Simulation summary

crystal & space group & system & theory & remark & result \\
\hline
CaYNi2 & P4/mmm & on the lattice of CaYPt2 & HSE06 & without LO-TO splitting & highest zone-center phonon frequency 191 cm-1 \\
In2AlNAs2 & P3m1 & - & N12 & - & formation energy -0.05 eV/atom \\
CdZn3Se4 & P3m1 & on the lattice of CdZn3S4 & r²SCAN & - & mean distance to the nearest neighbour 2.363 Å; mean distance from the Se site to its 4 nearest neighbours 2.391 Å \\
Sr$_2$CdO$_3$ & #44 & +2.4% biaxial strain in the (001) plane, other dimensions held & OFR2 & - & energy relative to the unstrained cell 11.96 meV/atom; mean in-plane stress, positive in tension 4.832 GPa \\
MgCd$_6$SeTe$_6$ & #160 & - & r²SCAN & - & volume 34.0 Å³/atom \\
Nb$_4$Cr & #166 & - & r2SCAN+rVV10 & - & density of states within about 0.2 eV of the Fermi level 1.062 states/eV per atom \\
Ca$_4$AsSe$_2$Cl & #139 & - & r2SCAN+D3(BJ) & - & mean electronic relative permittivity 5.412; long-wavelength refractive index (mean over directions) 2.326 \\
Ti2FeB6 & R-3m & - & PET-OMat-S (machine-learned potential) & - & lowest optical phonon at the zone centre (negative if imaginary) 147.9 cm⁻¹ \\
Hf$_2$ZrS$_4$Se$_2$ & #156 & - & vdW-DF-C09 & - & hole mass (harmonic mean over directions) 0.292 m_e \\
La$_2$AsSe & #123 & - & PBEsol & - & formation energy -1.83 eV/atom \\
Ca3Zn2Ga & P4/mmm & +1% biaxial strain in the (100) plane & r2SCAN+SOC & - & density of states within about 0.2 eV of the Fermi level 0.496 states/eV per atom; energy relative to the unstrained cell 0.968 meV/atom; mean in-plane stress, positive in tension 0.715 GPa \\
Ra$_3$BaO$_4$ & #65 & - & optPBE-vdW & - & volume 23.4 Å³/atom \\